Ni (space group Fm-3m) (-2.25% uniaxial strain along [110], other dimensions held) was studied in PBEsol, where its mean distance to the nearest neighbour equals 2.395 Å, its shortest distance from Ni to its first shell of neighbours equals 2.395 Å and its longest distance from Ni to its first shell of neighbours equals 2.450 Å. orthorhombic barium calcium tin oxide Ba2CaSn3O9 (space group Cmmm, #65) (at the lattice parameters of Ba2CaTi3O9) was studied in PBE, where its mean distance to the nearest neighbour equals 2.163 Å and its mean distance from the Sn site to its first shell of neighbours equals 2.003 Å. Within PBEsol, Co2PAs2Cl (space group P21) (+1.2% shear strain between [001] and [010]) is found to have a mean distance to the nearest neighbour of 2.267 Å, a shortest distance from As to its first shell of neighbours of 2.233 Å and a longest distance from As to its first shell of neighbours of 2.587 Å. tetragonal gallium strontium vanadium oxide GaSr2VO6 (space group P4/mmm, #123) (at the lattice parameters of ScSr2VO6) was studied in PBE, where its mean distance to the nearest neighbour equals 2.100 Å and its mean distance from the Ga site to its 6 nearest neighbours equals 2.049 Å. Within PBE, rhombohedral SnMg2SiO6 (space group R3, #146) ((0001) in-plane biaxial strain of +3%, no out-of-plane cell relaxation) is found to have a mean distance to the nearest neighbour of 1.931 Å, a shortest distance from O to its first shell of neighbours of 1.820 Å and a longest distance from O to its first shell of neighbours of 2.200 Å. Within PBE, tetragonal lanthanum gold silicide LaAu2Si2 (space group I4/mmm, #139) (at the lattice parameters of LaCu2Si2) is found to have a mean distance to the nearest neighbour of 2.523 Å and a mean distance from the Au site to its 4 nearest neighbours of 2.489 Å. trigonal Ti2S3Se (space group P3m1, #156) (at the lattice parameters of Zr2S3Se) was studied in PBE+D3(BJ), where its mean distance to the nearest neighbour equals 2.497 Å and its mean distance from the Ti site to its 6 nearest neighbours equals 2.512 Å. A two-dimensional structure of ruthenium nickel iodide RuNiI6 was studied in PBEsol, where its mean distance to the nearest neighbour equals 2.616 Å, its height between the outermost atoms equals 2.955 Å, its lattice constant a equals 6.717 Å and its mean distance from the I site to its 2 nearest neighbours equals 2.632 Å. Within PBEsol, tetragonal intermetallic AgZn (space group P4/mmm, #123) (shear strain of +3% between the [110] and [001] directions) is found to have a mean distance to the nearest neighbour of 2.660 Å, a shortest distance from Ag to its first shell of neighbours of 2.660 Å and a longest distance from Ag to its first shell of neighbours of 2.737 Å. Within PBE, WTiO4 (space group Cmmm) (+2.4% shear strain between [100] and [001]) is found to have a mean distance to the nearest neighbour of 1.987 Å, a shortest distance from O to its first shell of neighbours of 1.969 Å and a longest distance from O to its first shell of neighbours of 2.030 Å. Ba2ZrSnO6 (space group Fm-3m) (+2% biaxial strain in the (001) plane, other dimensions held) was studied in PBE, where its mean distance to the nearest neighbour equals 2.300 Å, its shortest distance from Zr to its first shell of neighbours equals 2.109 Å and its longest distance from Zr to its first shell of neighbours equals 2.145 Å. MgMnOS (space group Cm) (+3.6% uniaxial strain along [100], other dimensions held) was studied in PBE, where its mean distance to the nearest neighbour equals 2.249 Å, its shortest distance from Mn to its first shell of neighbours equals 2.302 Å and its longest distance from Mn to its first shell of neighbours equals 2.436 Å. Within PBEsol, monoclinic indium gallium aluminum nitride In2GaAlN4 (space group Pc, #7) ((001) in-plane biaxial strain of +1.6%, no out-of-plane cell relaxation) is found to have a mean distance to the nearest neighbour of 1.994 Å, a shortest distance from N to its first shell of neighbours of 1.922 Å and a longest distance from N to its first shell of neighbours of 2.183 Å. Cu2ZnZrS4 (space group I-42m) (-2.25% uniaxial strain along [001], other dimensions held) was studied in PBEsol, where its mean distance to the nearest neighbour equals 2.288 Å, its shortest distance from S to its first shell of neighbours equals 2.264 Å and its longest distance from S to its first shell of neighbours equals 2.416 Å. Within PBE, orthorhombic AlInAsSb (space group Pmm2, #25) (at the lattice parameters of GaAlAsSb) is found to have a mean distance to the nearest neighbour of 2.528 Å and a mean distance from the In site to its 4 nearest neighbours of 2.667 Å. Within PBE, ScBN2 (space group R3m) (on the lattice of InBN2) is found to have a mean distance to the nearest neighbour of 1.734 Å and a mean distance from the Sc site to its 4 nearest neighbours of 2.061 Å. Within PBE, hexagonal Ni6BSi2 (space group P-62m, #189) (shear strain of +0.75% between the [1-100] and [11-20] directions) is found to have a mean distance to the nearest neighbour of 2.234 Å, a shortest distance from Ni to its first shell of neighbours of 2.071 Å and a longest distance from Ni to its first shell of neighbours of 2.861 Å. Within r²SCAN, monoclinic hafnium titanium molybdenum carbide Hf2TiMoC4 (space group C2/m, #12) (uniaxially strained by -1.5% along [010], zero transverse strain) is found to have a mean distance to the nearest neighbour of 2.204 Å, a shortest distance from Ti to its first shell of neighbours of 2.186 Å and a longest distance from Ti to its first shell of neighbours of 2.208 Å. Within PBE, orthorhombic cobalt nickel germanide CoNiGe2 (space group Pmc21, #26) (shear strain of +3.38% between the [100] and [010] directions) is found to have a mean distance to the nearest neighbour of 2.344 Å, a shortest distance from Co to its first shell of neighbours of 2.340 Å and a longest distance from Co to its first shell of neighbours of 2.951 Å. A two-dimensional structure of magnesium beryllium chloride MgBeCl4 was studied in PBE, where its mean distance to the nearest neighbour equals 2.336 Å, its height between the outermost atoms equals 2.666 Å, its lattice constant a equals 3.464 Å, its lattice constant b equals 6.041 Å and its mean distance from the Be site to its 6 nearest neighbours equals 2.325 Å. Within PBE+D3(BJ), trigonal Al2B2N3As (space group P3m1, #156) (at the lattice parameters of Al2B2N3P) is found to have a mean distance to the nearest neighbour of 1.804 Å and a mean distance from the As site to its 3 nearest neighbours of 2.342 Å. orthorhombic titanium vanadium oxide TiVO4 (space group Pmmm, #47) ((001) in-plane biaxial strain of -1.5%, no out-of-plane cell relaxation) was studied in PBE, where its mean distance to the nearest neighbour equals 1.923 Å, its shortest distance from Ti to its first shell of neighbours equals 1.913 Å and its longest distance from Ti to its first shell of neighbours equals 2.000 Å. Within PBE, rhombohedral gallium aluminum nitride GaAlN2 (space group R3m, #160) (at the lattice parameters of InAlN2) is found to have a mean distance to the nearest neighbour of 2.029 Å and a mean distance from the Ga site to its 4 nearest neighbours of 2.076 Å. orthorhombic rhenium boride Re3B (space group Cmcm, #63) (uniaxially strained by -2.4% along [100], zero transverse strain) was studied in PBE, where its mean distance to the nearest neighbour equals 2.216 Å, its shortest distance from Re to its first shell of neighbours equals 2.203 Å and its longest distance from Re to its first shell of neighbours equals 2.230 Å.